O segregated at the Σ7 (321)[-111] symmetric tilt grain boundary in fcc Ir, one solute atom per 0.83 nm²
functional: r2SCAN
remark: only its sign was checked against measurements
Rice-Wang change in the work of separation per solute atom (negative if embrittling) (solute at its most stable site on either fracture surface): -3.26 eV
change in the work of separation per area (solute at its most stable site on either fracture surface): -0.63 J/m²

Ru substituting for Ni at the Σ9 (221)[1-10] symmetric tilt grain boundary in CsCl-type NiAl, one solute atom per 0.74 nm²
functional: r2SCAN
remark: not checked against measurements; the cut leaves faces that lie above the crystal's plain ones
Rice-Wang change in the work of separation per solute atom (negative if embrittling) (solute at its most stable site on either fracture surface): -0.13 eV
change in the work of separation per area (solute at its most stable site on either fracture surface): -0.03 J/m²
free-surface segregation energy from a substitutional site in bulk NiAl (negative if bound) (solute at its most stable site on either fracture surface): -0.06 eV

Ni impurity at the Σ9 (114)[1-10] symmetric tilt grain boundary in body-centered cubic Mo, one solute atom per 0.84 nm²
functional: RPBE
remark: only its sign in r2SCAN was checked against measurements
Rice-Wang change in the work of separation per solute atom (negative if embrittling) (solute left where the cleavage finds it): -0.12 eV

Co segregant at the coincidence interface between Rh(111) and β-Si3N4(0001), one solute atom per 1.56 nm², matched at 25:3 surface cells, rotated by 30°, Si3N4 strained by 2% and 2%
functional: RPBE
remark: the same calculation in r2SCAN missed its lab check; an idealized interface, with no sites tried inside the Si3N4; includes a transfer of charge that parted faces wouldn't have
Rice-Wang change in the work of separation per solute atom (negative if embrittling) (solute on the Si3N4 fracture surface): 0.90 eV

O occupying an interstitial site at the coincidence-site-lattice (CSL) interface of tetragonal MoSi2(110) and WC-structured TaN(0001) with Ta termination, one solute atom per 0.71 nm², matched at 4:9 surface cells, rotated by 0.1°, TaN strained by 2.8% and 2.5%
functional: RPBE
remark: the same calculation in r2SCAN missed its lab check; an idealized interface, with no sites tried inside the TaN; the conductor would break within itself first
Rice-Wang change in the work of separation per solute atom (negative if embrittling) (solute on the MoSi2 fracture surface): -0.59 eV

interstitial B at the RuAl(110)/Si-terminated 3C-SiC(111) interface, one solute atom per 1.64 nm², matched at 13:20 surface cells, rotated by 16.1°, SiC strained by 0.8% and -1.3%
functional: r2SCAN
remark: this method missed its lab check; an idealized interface, with no sites tried inside the SiC; the host has moments that may be an artifact; a lower, rearranged form isn't counted; includes a transfer of charge that parted faces wouldn't have
Rice-Wang change in the work of separation per solute atom (negative if embrittling) (solute on the SiC fracture surface): -0.08 eV
change in the work of separation per area (solute on the SiC fracture surface): -0.01 J/m²

interstitial F at the metastable form of the coincidence interface of C54 TiSi2(001) with N-terminated wurtzite AlN(000-1), one solute atom per 0.79 nm², matched at 4:9 surface cells, rotated by 0.1°, AlN strained by 2.5% and 1.9%, with a the shortest axis and c the longest
functional: PBEsol
remark: the same calculation in r2SCAN missed its lab check; an idealized interface, with no sites tried inside the AlN; the clean interface may be only metastable; a lower, rearranged form on a fracture surface isn't counted; the conductor would break within itself first
Rice-Wang change in the work of separation per solute atom (negative if embrittling) (solute on the TiSi2 fracture surface): -0.95 eV

Pd at the Σ5 (310)[001] symmetric tilt grain boundary in fcc Cu, one solute atom per 0.81 nm²
functional: PBEsol
remark: only its sign in r2SCAN was checked against measurements
Rice-Wang change in the work of separation per solute atom (negative if embrittling) (solute left where the cleavage finds it): 0.44 eV

O in an interstitial site at the Si-terminated CoSi2(111)–Ru(0001) coincidence boundary, one solute atom per 0.86 nm², matched at 7:13 surface cells, rotated by 5.2°, Ru strained by 2% and 2%
functional: PBEsol
remark: the same calculation in r2SCAN missed its lab check; an idealized interface, with no sites tried inside the Ru; the conductor would break within itself first
Rice-Wang change in the work of separation per solute atom (negative if embrittling) (solute on the CoSi2 fracture surface): -0.85 eV

P substitution for Si at the (131) TB of C54 TiSi2, one solute atom per 0.73 nm², with a the shortest axis and c the longest
functional: RPBE
remark: not checked against measurements
Rice-Wang change in the work of separation per solute atom (negative if embrittling) (solute at its most stable site on either fracture surface): -0.38 eV

interstitial H at the coincidence interface of Al-terminated θ-CuAl2(001) with two sheets of graphene, one solute atom per 1.08 nm², matched at 3:20 surface cells, rotated by 15°, graphene strained by 3.5% and -0.4%
functional: rev-vdW-DF2
remark: the same calculation in r2SCAN missed its lab check; an idealized interface, with no sites tried inside the graphene
Rice-Wang change in the work of separation per solute atom (negative if embrittling) (solute on the CuAl2 fracture surface): 0.03 eV

MoSi2 (C11b), (103)[010] symmetric tilt GB, Cl on Mo site, one solute atom per 0.99 nm²
functional: PBEsol
remark: not checked against measurements
Rice-Wang change in the work of separation per solute atom (negative if embrittling) (solute left where the cleavage finds it): -5.22 eV

Mn substituting for Ru at the coincidence interface of RuAl(110) with Ti-terminated TiN(111), one solute atom per 1.64 nm², matched at 13:21 surface cells, rotated by 11.3°, TiN strained by 1.7% and -1.2%
functional: RPBE
remark: the same calculation in r2SCAN missed its lab check; an idealized interface, with no sites tried inside the TiN; the conductor would break within itself first
Rice-Wang change in the work of separation per solute atom (negative if embrittling) (solute on the RuAl fracture surface): -0.46 eV

sulfur substituted for cobalt at the Σ11 (113)[1-10] symmetrical tilt grain boundary in fluorite-structured CoSi2, one solute atom per 0.94 nm²
functional: PBEsol
remark: not checked against measurements; the fracture surfaces are metastable
Rice-Wang change in the work of separation per solute atom (negative if embrittling) (solute at its most stable site on either fracture surface): -1.99 eV

B at the coincidence interface of Ir(111) with Ti(0001), one solute atom per 1.02 nm², matched at 16:13 surface cells, rotated by 13.9°, Ti strained by 2.7% and 2.7%
functional: PBEsol
remark: the same calculation in r2SCAN missed its lab check; an idealized interface, with no sites tried inside the Ti; the interface's composition is only metastable; the conductor would break within itself first
Rice-Wang change in the work of separation per solute atom (negative if embrittling) (solute on the Ir fracture surface): 0.23 eV

H segregated at the Σ7 (21-30)[0001] symmetric tilt grain boundary in hcp Ru, one solute atom per 0.61 nm²
functional: r2SCAN
remark: only its sign was checked against measurements; the host has moments that may be an artifact
Rice-Wang change in the work of separation per solute atom (negative if embrittling) (solute left where the cleavage finds it): -0.54 eV
change in the work of separation per area (solute left where the cleavage finds it): -0.14 J/m²

B substituting for Si at the coincidence interface of Si-terminated NiSi2(111) with Ti-terminated TiN(111), one solute atom per 0.88 nm², matched at 7:12 surface cells, rotated by 10.9°, TiN strained by -2.8% and -2.8%
functional: RPBE
remark: the same calculation in r2SCAN missed its lab check; an idealized interface, with no sites tried inside the TiN; the conductor would break within itself first
Rice-Wang change in the work of separation per solute atom (negative if embrittling) (solute on the NiSi2 fracture surface): 0.59 eV

Mo at the Σ5 (310)[001] symmetric tilt grain boundary in fcc Rh, one solute atom per 0.91 nm²
functional: r2SCAN
remark: only its sign was checked against measurements
Rice-Wang change in the work of separation per solute atom (negative if embrittling) (solute at its most stable site on either fracture surface): -0.11 eV
change in the work of separation per area (solute at its most stable site on either fracture surface): -0.02 J/m²

Ni at the Ru/TiN coincidence phase boundary, (0001) plane of Ru against the Ti-terminated (111) plane of TiN, one solute atom per 1.01 nm², matched at 16:13 surface cells, rotated by 13.9°, TiN strained by 0.3% and 0.3%
functional: r2SCAN
remark: this method missed its lab check; an idealized interface, with no sites tried inside the TiN; the conductor would break within itself first
Rice-Wang change in the work of separation per solute atom (negative if embrittling) (solute on the TiN fracture surface): 0.37 eV
change in the work of separation per area (solute on the TiN fracture surface): 0.06 J/m²

In at the Cu/TaN coincidence phase boundary, (111) plane of Cu against the N-terminated (0001) plane of WC-type TaN, one solute atom per 0.66 nm², matched at 4:3 surface cells, rotated by 30°, TaN strained by -0.6% and -0.6%
functional: r2SCAN
remark: this method missed its lab check; an idealized interface, with no sites tried inside the TaN; the fracture surfaces are metastable
Rice-Wang change in the work of separation per solute atom (negative if embrittling) (solute on the TaN fracture surface): -1.47 eV
change in the work of separation per area (solute on the TaN fracture surface): -0.35 J/m²

S at the Ir/TaN coincidence phase boundary, (111) plane of Ir against the Ta-terminated (0001) plane of WC-type TaN, one solute atom per 1.02 nm², matched at 16:13 surface cells, rotated by 13.9°, TaN strained by 2.7% and 2.7%
functional: RPBE
remark: the same calculation in r2SCAN missed its lab check; an idealized interface, with no sites tried inside the TaN; the conductor would break within itself first
Rice-Wang change in the work of separation per solute atom (negative if embrittling) (solute on the TaN fracture surface): -5.40 eV

Si substituting for Al at the Σ9 (221)[1-10] symmetric tilt grain boundary in CsCl-type RuAl, one solute atom per 0.80 nm²
functional: RPBE
remark: not checked against measurements
Rice-Wang change in the work of separation per solute atom (negative if embrittling) (solute at its most stable site on either fracture surface): 0.05 eV

Zn at the coincidence interface of Ru(0001) with Si-terminated 3C-SiC(111), one solute atom per 0.76 nm², matched at 4:3 surface cells, rotated by 30°, SiC strained by 1.4% and 1.4%
functional: RPBE
remark: the same calculation in r2SCAN missed its lab check; an idealized interface, with no sites tried inside the SiC
Rice-Wang change in the work of separation per solute atom (negative if embrittling) (solute on the Ru fracture surface): -0.59 eV

arsenic substituted for silicon at the (111) twin boundary in MnP-structured NiSi, one solute atom per 1.14 nm²
functional: RPBE
remark: not checked against measurements; the cut leaves faces that lie above the crystal's plain ones
Rice-Wang change in the work of separation per solute atom (negative if embrittling) (solute left where the cleavage finds it): -0.67 eV

Pb segregated at the Σ7 (321)[-111] symmetric tilt grain boundary in fcc Al, one solute atom per 1.19 nm²
functional: r2SCAN
remark: only its sign was checked against measurements
Rice-Wang change in the work of separation per solute atom (negative if embrittling) (solute left where the cleavage finds it): -0.77 eV
change in the work of separation per area (solute left where the cleavage finds it): -0.10 J/m²

Ru at the coincidence interface of Cu(111) with Si-terminated 3C-SiC(111), one solute atom per 0.72 nm², matched at 13:9 surface cells, rotated by 13.9°, SiC strained by -1.4% and -1.4%
functional: r2SCAN
remark: this method missed its lab check; an idealized interface, with no sites tried inside the SiC; the conductor would break within itself first; includes a transfer of charge that parted faces wouldn't have
Rice-Wang change in the work of separation per solute atom (negative if embrittling) (solute on the SiC fracture surface): 0.03 eV
change in the work of separation per area (solute on the SiC fracture surface): 0.01 J/m²

W at the coincidence interface of Rh(111) with Si-terminated 3C-SiC(111), one solute atom per 0.75 nm², matched at 4:3 surface cells, rotated by 30°, SiC strained by 0.7% and 0.7%
functional: PBEsol
remark: the same calculation in r2SCAN missed its lab check; an idealized interface, with no sites tried inside the SiC; the conductor would break within itself first; includes a transfer of charge that parted faces wouldn't have
Rice-Wang change in the work of separation per solute atom (negative if embrittling) (solute on the SiC fracture surface): 3.63 eV

Cl substituting for Si at the (103)[010] symmetric tilt grain boundary in C11b WSi2, one solute atom per 1.00 nm²
functional: PBEsol
remark: not checked against measurements
Rice-Wang change in the work of separation per solute atom (negative if embrittling) (solute left where the cleavage finds it): -3.41 eV

interstitial C at the coincidence interface of Al3Sc(111) with Ru(0001), one solute atom per 0.87 nm², matched at 3:13 surface cells, rotated by 16.1°, Ru strained by 2.7% and 2.7%
functional: RPBE
remark: the same calculation in r2SCAN missed its lab check; an idealized interface, with no sites tried inside the Ru; the conductor would break within itself first
Rice-Wang change in the work of separation per solute atom (negative if embrittling) (solute on the Al3Sc fracture surface): -0.12 eV

Ti substituting for Al at the (211) twin boundary in θ-CuAl2, one solute atom per 0.74 nm²
functional: PBEsol
remark: not checked against measurements
Rice-Wang change in the work of separation per solute atom (negative if embrittling) (solute at its most stable site on either fracture surface): 0.54 eV

N impurity at the Mo(110)/bcc-Ta(110) coincidence-site-lattice interface, one solute atom per 0.63 nm², matched at 9:8 surface cells, rotated by 19.5°, Ta strained by 1.1% and 1.1%
functional: r2SCAN
remark: this method missed its lab check; an idealized interface, with no sites tried inside the Ta; an atom of the conductor has entered the other material
Rice-Wang change in the work of separation per solute atom (negative if embrittling) (solute on the Mo fracture surface): -0.28 eV
change in the work of separation per area (solute on the Mo fracture surface): -0.07 J/m²

Cl_Si at the CoSi2(111)/β-Si3N4(0001) coincidence interface (Si-terminated CoSi2), one solute atom per 0.49 nm², matched at 4:1 surface cells, rotated by 0°, Si3N4 strained by -1.2% and -1.2%
functional: RPBE
remark: the same calculation in r2SCAN missed its lab check; an idealized interface, with no sites tried inside the Si3N4; the fracture surfaces are metastable
Rice-Wang change in the work of separation per solute atom (negative if embrittling) (solute on the CoSi2 fracture surface): -2.71 eV